{"compound": "Ag3NSeO3", "space_group": "R3c, No. 161", "system": "Cl-on-O substitution, equilibrated with the crystal's decomposition phases", "method": "r²SCAN with HSE06 band edges", "remark": "further charges may be stable", "formation energy at the VBM for charge state 0 [eV]": 2.22, "formation energy at the VBM for charge state -1 [eV]": 2.77}
{"compound": "perovskite barium zirconium sulfide", "space_group": "Pnma, No. 62", "system": "Pr-on-Ba substitution, growth conditions most conducive to defect formation", "method": "r²SCAN+rVV10 with HSE06 band edges", "formation energy (EF = Eg/2) [eV]": -0.80}
{"compound": "wurtzite GaN", "space_group": "P63mc", "system": "Mg on Ga's site, in the growth that favours it most", "method": "r²SCAN with HSE06 band edges", "formation energy at the VBM for charge state 0 [eV]": 2.28, "formation energy at the VBM for charge state -1 [eV]": 2.42}
{"compound": "Tl2SiS3", "space_group": "P-1, No. 2", "system": "Si self-interstitial, growth conditions most conducive to defect formation", "method": "r²SCAN+rVV10 with HSE06 band edges", "remark": "further charges may be stable", "formation energy at the VBM for charge state +4 [eV]": -1.05, "formation energy at the VBM for charge state +3 [eV]": -0.69, "formation energy at the VBM for charge state +2 [eV]": -0.10, "formation energy at the VBM for charge state +1 [eV]": 1.03, "formation energy at the VBM for charge state 0 [eV]": 2.80}
{"compound": "Al2(CN2)3", "space_group": "R-3c, No. 167", "system": "Be-on-Al substitution, equilibrated with the crystal's decomposition phases", "method": "r²SCAN with HSE06 band edges", "remark": "further charges may be stable", "formation energy (EF = Eg/2) [eV]": 1.75}
{"compound": "La3VO6", "space_group": "Cmc21", "system": "(110) surface, ending in O over La, O and V, from the bulk band edges", "method": "r²SCAN+U", "valence band maximum below the vacuum level [eV]": 2.4}
{"compound": "3C-silicon carbide", "system": "C on the Si site next to a N-on-C substitution", "method": "HSE06", "transition level ε(+1/0) measured from the VBM [eV]": 1.75, "transition level ε(+1/0) measured down from the CBM [eV]": 0.48}
{"compound": "Ga0.933As0.067P", "space_group": "F-43m, No. 216", "system": "random solid solution", "method": "r2SCAN", "mean separation between nearest-neighbor gallium and phosphorus atoms [Å]": 2.36, "mean separation between nearest-neighbor arsenic and phosphorus atoms [Å]": 2.47}
{"compound": "Dy2OS2", "space_group": "Pnma, No. 62", "system": "O on the S site, Wyckoff 4c, x = 0.4, y = 0.25, z = 0.01", "method": "r²SCAN with HSE06 band edges", "ZPL of the conduction-band-to-defect transition (initial charge state +1) [eV]": 2.90, "relaxation energy for electron capture in charge state +1 [eV]": 0.77, "mean phonon energy of the q → q − 1 electron-capture transition with q = +1 [meV]": 33, "lower bound on the electron–phonon coupling strength (Huang–Rhys S) for electron capture at defect charge +1": 23.8, "classical electron capture barrier ΔEb (initial charge +1) [eV]": 1.46, "luminescence peak if a centre of charge +1 captures an electron radiatively [eV]": 2.13}
{"compound": "cubic scandium oxide", "system": "Mg-on-Sc substitution next to a Mg-on-Sc substitution", "method": "HSE06", "remark": "the host may rearrange around Mg_Sc–Mg_Sc(+2)", "net magnetic moment of the defect with charge +2 [Bohr magnetons]": 2}
{"compound": "filled skutterudite BaPt4Ge12", "system": "(211) facet, terminated by Ge over Ge and Ge", "method": "r2SCAN", "work function Φ [eV]": 4.5}
{"compound": "Pt2Te3", "space_group": "R-3m", "system": "neutral Te vacancy, site 6c at 0 0 0.36, Te-rich", "method": "r²SCAN+rVV10", "unrelaxed E_form [eV]": 2.28, "change in total magnetic moment [Bohr magnetons]": 0.0}
{"compound": "MgCdSn2As4", "space_group": "I-4, No. 82", "system": "Mg vacancy defect, growth conditions most conducive to defect formation", "method": "r²SCAN+rVV10 with HSE06 band edges", "formation energy at the VBM for charge state +1 [eV]": 1.71, "formation energy at the VBM for charge state -2 [eV]": 2.65}
{"compound": "monoclinic hafnium oxide", "space_group": "P21/c, No. 14", "system": "Ca-on-Hf substitution next to a Lu-on-Hf substitution", "method": "HSE06", "remark": "the host may rearrange around Ca_Hf–Lu_Hf(+1); the host may rearrange around Ca_Hf(0)", "complex binding energy (Ca_Hf^{0} + Lu_Hf^{+1} → (Ca_Hf–Lu_Hf)^{+1}, isolated defects minus complex) [eV]": 0.87}
{"compound": "Ga7AlAs8", "space_group": "F-43m", "system": "(100) surface, ending in half a plane of Ga over 4 As", "method": "r2SCAN", "out-of-plane displacement of outer gallium atoms (positive away from the slab centre) [Å]": -1.17}
{"compound": "α-quartz silica", "system": "Ga-on-Si substitution next to a Zr-on-Si substitution", "method": "HSE06", "remark": "the host may rearrange around Ga_Si–Zr_Si(+1)", "transition level ε(+1/0) measured from the VBM [eV]": 0.29, "transition level ε(+1/0) measured down from the CBM [eV]": 7.50}
{"compound": "Ta5NbC6", "space_group": "C2/m, No. 12", "system": "(001) facet, terminated by a half layer of Ta2Nb over 3 C", "method": "r2SCAN", "specific surface energy [J/m²]": 3.6}
{"compound": "SrCu2Ga", "space_group": "R-3m, No. 166", "system": "(10-14) facet, terminated by Cu over SrGa", "method": "r2SCAN", "specific surface energy [J/m²]": 0.9}
{"compound": "RTP (rubidium titanyl phosphate)", "system": "Rb self-interstitial, growth conditions most conducive to defect formation", "method": "r²SCAN with HSE06 band edges", "remark": "further charges may be stable", "formation energy (EF = Eg/2) [eV]": -0.38}
{"compound": "Ca2NiSn6", "space_group": "Amm2, No. 38", "system": "(100) facet, terminated by NiSn4 over Ca2Sn2 and, on the other side, terminated by Ca2Sn2 over NiSn4", "method": "r2SCAN", "mean surface excess energy per unit area [J/m²]": 0.76, "isotropic part of the mean tensile surface stress [N/m]": 0.2}
{"compound": "niobium monoxide", "space_group": "Pm-3m, No. 221", "system": "dilute limit of Si doping", "method": "r2SCAN", "remark": "it replaces Nb; with a chemical potential of -0.38 eV for the replaced atom", "solution enthalpy referenced to the pure solute element [eV]": 2.36}
{"compound": "beta-aluminum fluoride", "system": "Ti-on-Al substitution, crystallographic site 8d, x/a = 0.25, y/b = 0.25, z/c = 0", "method": "r²SCAN with HSE06 band edges", "number of unpaired spins in charge state +1": 0.00, "number of unpaired spins in charge state 0": 1, "number of unpaired spins in charge state -1": 2}
{"compound": "K2MgH4", "space_group": "I4/mmm, No. 139", "system": "Mn-on-Mg substitution", "method": "r²SCAN with HSE06 band edges", "ZPL of the conduction-band-to-defect transition (initial charge state +3) [eV]": 3.43, "relaxation energy for electron capture in charge state +3 [eV]": 0.74, "mean phonon energy of the q → q − 1 electron-capture transition with q = +3 [meV]": 115, "lower bound on the electron–phonon coupling strength (Huang–Rhys S) for electron capture at defect charge +3": 6.4, "classical electron capture barrier ΔEb (initial charge +3) [eV]": 2.46, "luminescence peak if a centre of charge +3 captures an electron radiatively [eV]": 2.69}
{"compound": "chalcopyrite Ga0.5Al0.5N", "system": "Al self-interstitial", "method": "HSE06", "transition level ε(+3/+2) measured from the VBM [eV]": 3.43, "transition level ε(+3/+2) measured down from the CBM [eV]": 0.80, "transition level ε(+2/0) measured from the VBM [eV]": 3.58, "transition level ε(+2/0) measured down from the CBM [eV]": 0.65, "transition level ε(0/-1) measured from the VBM [eV]": 4.13, "transition level ε(0/-1) measured down from the CBM [eV]": 0.10}